DFT results

We ran PET-MAD-S 1.6 (machine-learned potential) on a neutral Si vacancy in Ge5Si (R32) (48-atom cell, Ge-rich) and found that its defect formation energy is 2.8 eV.